DFT results

formula  symmetry  system  theory  remark  result
wurtzite GaN  P63mc  interstitial Ga, net spin 1 μB at charge +2 and 0 μB at charge +1  HISS  this method missed its lab check  E(+2/+1) - E_VBM 2.38 eV; E_CBM - E(+2/+1) 1.68 eV
loss of one I atom from adsorbed MoOI to the Mo(110) surface, leaving MoO* and I*  -  -  rev-vdW-DF2  -  TS Mo···I distance (bond cleavage) 3.26 Å; imaginary frequency of the transition state (magnitude, rigid slab) 34 1/cm; net charge on the adsorbate at the saddle point (Bader partitioning) -1.20 e; zero-point energy contribution to the forward activation barrier -0.01 eV
substrate-free HfO2 film 3 cation layers thick, cut parallel to the (111) plane of the cubic Fm-3m crystal  -  clean slab with symmetry constraints  one-shot HSE06 on r2SCAN+rVV10 orbitals and geometries  not checked against measurements; keeps its phase only while its symmetry is held  surface energy (mean of both faces) 1.0 J/m²; E − E(bulk monoclinic P21/c) 690.6 meV per cation
atomic O adsorbed on amorphous Si3N4 with 4.3 F and 4.3 NH per nm²  -  coverage of 0.86 × 10¹⁴ cm⁻²  HSE06-D3//r2SCAN+rVV10  not checked against measurements; one small patch, and a learned potential made the glass; the surface is metastable, as it has a lower form; a bond of the surface opens  adsorption energy (negative if bound) -5.48 eV; binding energy relative to ½ O2 (negative = more stable than ½ O2) -2.77 eV